Simulation summary

Q: What does GGA-PBEsol give for Cl at the Σ7 (321)[-111] symmetric tilt grain boundary in fcc Rh (one solute atom per 0.81 nm²) (remark: the same calculation in r2SCAN missed its lab check)?
A: The segregation energy from a substitutional site in bulk Rh (negative if bound) (most stable site) is -1.63 eV.